Computed values

- α-cristobalite SiO$_{2}$(101) with a single-silanol density of 4.9 nm⁻², band of the torsion of OH bonded to Si (one mode per cell) at the reacting site after the step O-H* + SiMe3(OEt) → O-SiMe2(OEt)* + CH4, cell area 1.6 nm²: rev-vdW-DF2 (remark: not checked against measurements; the product may have lower forms; less sure, as it couples to atoms that were held) IR band intensity per simulation cell (electric field along the surface normal) 4.1 km/mol